the [Zr(C4H4O5)(OH)2(H2O)2] species in an aqueous medium (distorted pentagonal bipyramidal, singlet, ligand bound by 1 alcohol OH and 2 carboxyl O, protonated at coordinated alcohol O; ligand, in any protonation state: L-malate) was studied in ωB97M-V/SMD//B3LYP-D4 with no outer waters, where its smallest Zr–O_carboxyl WBI equals 0.47, its largest Wiberg index of the Zr–O bonds to carboxyl donor atoms equals 0.49, its Wiberg bond order from Zr to the ligand's alcohol OH equals 0.29, its lowest Zr–hydroxide bond order (Wiberg) equals 0.83, its maximum Zr–OH Wiberg bond index equals 0.89 and its Zr–Ow Wiberg bond index (min) equals 0.29.